a-InGaZnO4 at a low density of 4.75 g/cm³, O atom (bonded to 1 In, 1 Ga and 1 Zn; 3.31 Å from the defect) at an O vacancy (charge 0; the missing O was bonded to 1 In and 3 Zn; nearest metals Zn at 1.6 Å, In at 1.6 Å, Zn at 2.3 Å, Zn at 3.0 Å and Zn at 3.1 Å) | r2SCAN (remark: such values missed their lab check; a learned potential made the glass; includes a lasting rearrangement of the glass) | NQCC C_Q for ¹⁷O: 4.39 MHz | electric field gradient asymmetry parameter: 0.66